First-principles data

CeAl2Ge2 in P-3m1, (11-20) surface, 6.4 Å film | GGA-PBEsol | electron work function 3.71 eV
ordered Hg$_{0.5}$Zn$_{0.5}$S (010) in Pmc2$_1$, 13.8 Å slab | GGA-PBEsol | calculated minimum direct band gap 1.002 eV
orthorhombic barium orthosilicate in Pnma, substitutional Ge on the Si site (Ge$_{\mathrm{Si}}$), sublattice concentration 1/4 | r2SCAN-L (remark: doubtful: it includes the strain energy of another functional's geometry) | substitution energy 3.71 eV
TeAsCl, neutral Cl vacancy in a sheet, 36-atom cell | HISS | calculated largest gap near E$_F$ 1.736 eV | cell spin magnetic moment 1 μB | maximum local spin moment 0.096 μB
V$_5$FeC$_2$ (vanadium iron carbide) in Pmn2$_1$ | SevenNet-0 (machine-learned potential) | ΔE$_f$ -0.38 eV atom⁻¹
Sc$_6$ZnSe$_5$ (scandium zinc selenide) in C2/m, neutral Sc vacancy (V$_{\mathrm{Sc}}$) (site 2 of 2), 36-site supercell, all Δμ = 0 relative to the elemental phases | r2SCAN+SOC (remark: doubtful: it includes the strain energy of another functional's geometry) | ΔE$_f$ 1.72 eV
Ba$_3$Al$_5$ intermetallic in P6$_3$/mmc, neutral Ba vacancy (V$_{\mathrm{Ba}}$) (14-fold site), supercell size: 32 atoms, chemical potential limit: Al-rich | MS-B86bl (remark: doubtful: it includes the strain energy of another functional's geometry) | ΔE$_f$ 1.44 eV
ordered Cu$_2$ZnSn$_{0.5}$Ge$_{0.5}$Se$_4$ in C2 | r²SCAN | enthalpy of mixing ΔH$_{mix}$ from the I$\bar{4}$ end members Cu$_2$ZnSnSe$_4$ and Cu$_2$ZnGeSe$_4$ 3.399 meV/atom
SnPd7Te8 in Cm, far pair | MACE-MPA-0 (machine-learned potential) | pair interaction energy (negative = attractive) -0.026 eV
Cd$_3$Hg$_2$ZnTe$_6$ (cadmium mercury zinc telluride) in P1, neutral Zn-on-Cd antisite defect (Zn$_{\mathrm{Cd}}$) (site 2 of 3), 36-atom supercell | MS1 | calculated largest gap near E$_F$ 0.371 eV | calculated gap between the highest occupied and lowest unoccupied levels 0.371 eV
Na2TaBiO6 in R3, Pb substituting for Na (site 2 of 2), 1 in 8 | r²SCAN (remark: doubtful) | length of lattice vector c 13.94 angstrom
PdHgRh$_2$O$_6$ (palladium mercury rhodium oxide) in Cmmm, substitutional As on the O site (As$_{\mathrm{O}}$) (2-fold site), sublattice concentration 1/18 | HSE | D(E) averaged from about 0.4 eV below to about 0.4 eV above E$_F$ 0.381 states/eV per atom
Ba$_3$Nb$_2$S$_7$ (barium niobium sulfide) in I4/mmm, neutral native S interstitial (S$_{\mathrm{i}}$), 24-site supercell, all Δμ = 0 relative to the elemental phases | rev-vdW-DF2 (remark: doubtful: it includes the strain energy of another functional's geometry) | ΔE$_f$ 0.64 eV
Nb$_4$CuSi (niobium copper silicide) in P4/mcc, substitutional Pt on the Cu site (Pt$_{\mathrm{Cu}}$), sublattice concentration 1/4 | r²SCAN | substitution energy -1.48 eV
La$_3$Ni$_4$Si$_2$ (lanthanum nickel silicide) in C2/m | HSE (remark: doubtful: it includes the strain energy of another functional's geometry) | ΔE$_f$ -0.60 eV atom⁻¹
TiIr2Al8 in Immm | HSE12 | D(E) averaged from about 0.4 eV below to about 0.4 eV above E$_F$ 0.198 states/eV per atom
Fe$_3$Al$_2$ intermetallic in Fdd2 | HSE | magnetic moment 1.52 μ_B/atom
Fe$_3$In intermetallic in P6$_3$/mmc, neutral Fe-on-In antisite defect (Fe$_{\mathrm{In}}$), 24-atom supercell | r²SCAN | mean outward relaxation of the nearest neighbours around the defect -0.119 angstrom | maximum host-atom displacement 0.408 angstrom
VCr$_5$ intermetallic in Cmmm, (010) surface plane, 12.0 Å slab | r²SCAN | electron work function 4.87 eV
Zr$_2$CoGe (zirconium cobalt germanide) in P2$_1$/m, (010) surface plane, 11.2 Å slab | HSE (remark: doubtful: it includes the strain energy of another functional's geometry) | surface energy σ 1.83 J/m2
Sc$_5$Cu$_4$Al intermetallic in P4/mmm, (110) surface plane, 9.1 Å slab | HSE | calculated VBM–CBM gap 0.00 eV
Mg$_3$Ga$_2$Si$_3$N$_8$ in P$\bar{4}$, substitutional Ni on the Ga site (Ni$_{\mathrm{Ga}}$) (site 1 of 2), sublattice concentration 1/4 | HSE (remark: doubtful: it includes the strain energy of another functional's geometry) | substitution energy 2.53 eV
ZrPd$_3$Hg$_4$ intermetallic in I4/mmm | r²SCAN | average volume per atom 18.9 A^3/atom
RhNi$_3$ intermetallic in I4/mmm, (100) surface plane, 7.1 Å slab | vdW-DF2 | magnetic moment 0.68 μ_B/atom
HfV$_8$Mo$_3$ intermetallic in P3m1, substitutional Mn on the vanadium site (Mn$_{\mathrm{V}}$) (site 4 of 4), sublattice concentration 1/24 | GGA-PBEsol | substitution energy -0.40 eV
Ti$_2$Ru$_3$Ga intermetallic in P4/mmm, (110) surface plane, 8.6 Å slab | optPBE-vdW | D(E) averaged from about 0.2 eV below to about 0.2 eV above E$_F$ 0.749 states/eV per atom
2H delafossite silver aluminate, substitutional B on the Al site (B$_{\mathrm{Al}}$), sublattice concentration 1/8 | GGA-PBEsol | substitution energy 4.05 eV
InAl3P2As2 in R3m, (11-20) surface, 8.0 Å film | HSE | valence band maximum below the vacuum level 5.92 eV
V4Cr3 in Cm, (010) surface, 4.3 Å film | BLYP | calculated VBM–CBM gap 0.00 eV
FeCoRu2Ga4 in I4mm | BEEF-vdW (remark: doubtful: it includes the strain energy of another functional's geometry) | ΔE$_f$ -0.20 eV atom⁻¹
V$_8$Zn intermetallic in I4/mmm, neutral vanadium vacancy (Vac$_{\mathrm{V}}$) (next to 12 V and 2 Zn), 27-atom supercell | GGA-PBEsol | D(E) averaged from about 0.4 eV below to about 0.4 eV above E$_F$ 1.309 states/eV per atom
ordered Cd$_{0.8}$Zn$_{0.2}$Se$_{0.2}$Te$_{0.8}$ (100) in I$\bar{4}$m2, 9.0 Å slab | GGA-PBEsol | CBM depth below vacuum 3.94 eV